barium lead uranium oxide (Ba₂PbUO₆) [#225] was studied in MACE-MPA-0 (machine-learned potential), where its ΔEf equals -2.78 eV/atom.

scandium chromium boride (ScCrB₄) [#65] was studied in OFR2, where its ΔEf equals -0.70 eV/atom.

AsHMgRa [#156] was studied in PET-MAD-S 1.6 (machine-learned potential), where its ΔEf equals -0.88 eV/atom.

Within hybrid DFT (HSE06), As₂HfSi₂Zr [#99] (remark: doubtful: it includes the strain energy of another functional's geometry) is found to have a ΔEf of -0.83 eV/atom.

titanium telluride (Ti₂Te₃) [#148] was studied in DFT (r2SCAN), where its ΔEf equals -0.85 eV/atom.

BaGeS₄Sr [#11] was studied in DFT (r2SCAN), where its ΔEf equals -1.70 eV/atom.

SrFeAl₂ intermetallic [#63] was studied in SCAN+rVV10 (remark: not the ground state; doubtful: it includes the strain energy of another functional's geometry), where its ΔEf equals -0.14 eV/atom.

Mg₃HfIr₈ intermetallic [#156] was studied in hybrid DFT (HSE06) (remark: doubtful: it includes the strain energy of another functional's geometry), where its ΔEf equals -0.47 eV/atom.

Within DFT-PBEsol, W₄AgRhAl₆ intermetallic [#164] is found to have a ΔEf of -0.13 eV/atom.

C₈H₄Cr₂Te₈P₂ [#64] was studied in r2SCAN+rVV10, where its ΔEf equals 0.51 eV/atom.

potassium indium fluoride (KInF₃) [#148] was studied in DFT-PBEsol, where its ΔEf equals -2.48 eV/atom.

Mg3Y3PtAgAl [P-6] was studied in WC (remark: doubtful: it includes the strain energy of another functional's geometry), where its ΔEf equals -0.54 eV/atom.